## rhombohedral Al1 H6 Nd1 (R3̄m), (112̄0) face, d_slab = 6.3 Å
DFT (r2SCAN) results
electron affinity: 4.3 eV

## Tl5Br4I (C2/m), (110) surface, 8.9 Å film
DFT (r2SCAN) results
surface energy per unit area: 0.2 J/m²

## rhombohedral Cs1 La1 Te2 (R3̄m), (112̄0) face, d_slab = 11.7 Å
PET-OMat-S+D3(BJ) (machine-learned potential) results
surface energy per unit area: 0.5 J/m²

## cubic Ga1 Rh3 (Pm3̄m)
r²SCAN+SOC results
enthalpy of formation: -0.3 eV/atom